- FeZrF7 in P-1: r²SCAN+U+rVV10 volume 12 Å³/atom
- Cu8Si25 in P-3m1, no spin: r²SCAN density 3.41 g/cm³, cohesive energy 4.45 eV/atom, states at Fermi level 0.132 per eV per atom